Ru(0001)-p(2×2)-O (θ = 1/4, hcp sites), surface Ru atom (bonded to O and 9 Ru, and to Cl of the adsorbate; 1.1 Å below the adsorbate-free surface's top heavy atom; one of 2 alike) beside reacted HCl (split into Cl (on Ru) and H (on Ru)), coverage 0.99 per nm²
functional: r2SCAN ΔSCF on r2SCAN+rVV10 geometries
remark: other products may be lower
BE(Ru 3d5/2) relative to the Fermi edge with single-line experimental calibration: 280.12 eV
Ru 3d5/2 core-level shift with respect to the substrate line: 0.13 eV
ΔBE_initial(Ru 3d5/2) vs. substrate peak: 0.20 eV
core-hole screening contribution to the Ru 3d5/2 BE shift relative to the substrate signal: -0.07 eV